Computed values

Task: estimate the r²SCAN result for the H-Mo pair (H_{i}–Mo_{W}) in 2H-tungsten(IV) sulfide (2H structure with measured lattice constants, Cs-symmetric defect in charge state 0).
Answer: bond length H-S (at the defect) 1.403 Å and net spin moment 1 μB